First-principles data

Ga2MoO10Se2 [Pnma, #62] / r²SCAN / hole mass (along b): 3.4 m_e / hole mass (along c): 4.8 m_e / hole mass (along a): 12 m_e
Ga2LaSr [P21/m, #11] / r²SCAN / colour CIELAB (L*): 76 / colour CIELAB (a*): -2 / colour CIELAB (b*): -3 / colour CIELAB (C*): 4